Calculated properties

A neutral iron vacancy (V_{Fe}) in skutterudite iron triantimonide (Fe-rich limit, 32-atom supercell) was studied in PET-OMat-S (machine-learned potential), where its defect formation enthalpy ΔHf equals 1.2 eV.
Within GGA-PBE, a neutral zinc antisite on the cadmium site (Zn_{Cd}) in Mg₂CdZn₃O₆ (space group P3m1) (48-atom supercell, elemental reference states) (remark: doubtful: it includes the strain energy of another functional's geometry) is found to have a defect formation enthalpy ΔHf of -0.8 eV.
A neutral germanium vacancy (V_{Ge}) in ordered TiSi₀.₅Ge₀.₅ (space group Pmmm) (32-atom supercell, elemental reference states) was studied in GGA-PBEsol, where its defect formation enthalpy ΔHf equals 2.3 eV.
Within GGA-PBE, a neutral sulfur vacancy (V_{S}) in Ga₂S₂Te (space group I4₁md) (30-atom supercell, elemental reference states) is found to have a defect formation enthalpy ΔHf of 2.1 eV.
A neutral C interstitial in W (space group Im-3m) (32-atom cell, from the pure elements) was studied in PET-OMAD-S (machine-learned potential), where its defect formation enthalpy ΔHf equals 1.8 eV.
A neutral nitrogen vacancy (V_{N}) (next to 1 Al, 2 In and 1 Sc) in ordered Sc₀.₂₅In₀.₂₅Al₀.₅N (space group Pm) (32-atom supercell, elemental reference states) was studied in GGA-PBE, where its defect formation enthalpy ΔHf equals 2.5 eV.
A neutral gallium vacancy (V_{Ga}) in β-GaAlO₃ (30-atom supercell, elemental reference states) was studied in revPBE (remark: doubtful: it includes the strain energy of another functional's geometry), where its defect formation enthalpy ΔHf equals 9.2 eV.
A neutral oxygen vacancy (V_{O}) (site 5 of 7) in ScGaGeSiO₇ (space group P1) (33-atom supercell, elemental reference states) was studied in r²SCAN, where its defect formation enthalpy ΔHf equals 3.9 eV.